Simulation summary

With r2SCAN+U, quasi-harmonic to first order, we obtain for BaCuO2 (P42/mmc) a mean linear thermal expansion at 300 K by r2SCAN+U of 11.7 10⁻⁶/K, a mean linear thermal expansion from 300 to 1000 K by r2SCAN+U of 12.9 10⁻⁶/K, a mean Grüneisen parameter at 300 K by r2SCAN+U of 1.60, a thermal pressure coefficient at 300 K by r2SCAN+U of 3.81 MPa/K, a thermal expansion along a at 300 K by r2SCAN+U of 11.9 10⁻⁶/K and a thermal expansion along b at 300 K by r2SCAN+U of 11.9 10⁻⁶/K.
With r2SCAN+U, quasi-harmonic to first order, we obtain for Ruddlesden-Popper Fe2O6Sr3 a mean linear thermal expansion at 300 K by r2SCAN+U of 11.9 10⁻⁶/K, a mean linear thermal expansion from 300 to 1000 K by r2SCAN+U of 13.1 10⁻⁶/K, a mean Grüneisen parameter at 300 K by r2SCAN+U of 1.68, a thermal pressure coefficient at 300 K by r2SCAN+U of 4.18 MPa/K, a thermal expansion along a at 300 K by r2SCAN+U of 11.0 10⁻⁶/K and a thermal expansion along b at 300 K by r2SCAN+U of 11.0 10⁻⁶/K. Experiment gives it a linear thermal expansion coefficient of 20 10⁻⁶/K (Ruddlesden-Popper, 298 to 1173 K, oxygen-excess).